Within r2SCAN+rVV10, CsCuHgSe2 in Cmme is found to have a ΔHf of -0.6 eV atom⁻¹.
Within r2SCAN+rVV10, triclinic PdSeBr2 in P-1, No. 2 is found to have a ΔHf of -0.3 eV atom⁻¹.
Within r2SCAN+U, A-site-ordered perovskite Mn4Cu3CaO12 is found to have a ΔHf of -1.7 eV atom⁻¹.
Within r²SCAN, orthorhombic AgPd5Mn4 in Pmmm, No. 47 is found to have a ΔHf of -0.5 eV atom⁻¹.
Within r²SCAN, hexagonal ZnPtTi in P63/mmc, No. 194 is found to have a ΔHf of -0.8 eV atom⁻¹.
Within r²SCAN, Zr3Ni4Bi2Sb2 in I-42m is found to have a ΔHf of -0.6 eV atom⁻¹.
orthorhombic Ca2BaSi6 in Immm, No. 71 was studied in r²SCAN, where its ΔHf equals -0.3 eV atom⁻¹.
monoclinic C7H6AgN5 in P21/c, No. 14 was studied in r2SCAN+rVV10, where its ΔHf equals 0.1 eV atom⁻¹.
Within r²SCAN, tetragonal NiHfP2 in P4/nmm, No. 129 is found to have a ΔHf of -0.9 eV atom⁻¹.
cubic SnCuTl2Cl6 in Fm-3m, No. 225 was studied in r2SCAN+rVV10, where its ΔHf equals -1.1 eV atom⁻¹.
orthorhombic Ni4Sc3Si4 in Immm, No. 71 was studied in r²SCAN, where its ΔHf equals -0.8 eV atom⁻¹.
Within r²SCAN, Co6Pt12Cu in R-3 is found to have a ΔHf of -0.1 eV atom⁻¹.